a shorted capacitor of tetragonal (P4mm) PbZr0.5Ti0.5O3 (001) between Co-ended CoAl(001) electrodes, 16 cation planes thick, ending in (Zr,Ti)O2 below and PbO above, ordered alloy, CsCl-type CoAl strained to fit the film, abrupt single-domain model, polarized toward the top interface, planes counted from the interface that the polarization points away from by r2SCAN+rVV10 (remark: not checked against measurements) → DOS(E_F) of cation plane 13 0.0020 per eV per cation, DOS(E_F) of cation plane 14 0.011 per eV per cation, DOS(E_F) of cation plane 15 0.055 per eV per cation, DOS(E_F) of cation plane 16 0.27 per eV per cation
IrAl(001)/PbZr0.5Ti0.5O3(001)/IrAl(001) capacitor (P4mm film, Ir-terminated electrodes) under short-circuit boundary conditions, 16 cation planes thick, ending in (Zr,Ti)O2 below and PbO above, ordered alloy, CsCl-type IrAl strained to fit the film, abrupt single-domain model, polarized toward the top interface, planes counted from the interface that the polarization points away from by r2SCAN+rVV10 (remark: not checked against measurements; the electrode is strained by up to 5.7%) → DOS(E_F) of cation plane 13 0.00040 per eV per cation, DOS(E_F) of cation plane 14 0.0027 per eV per cation, DOS(E_F) of cation plane 15 0.010 per eV per cation, DOS(E_F) of cation plane 16 0.18 per eV per cation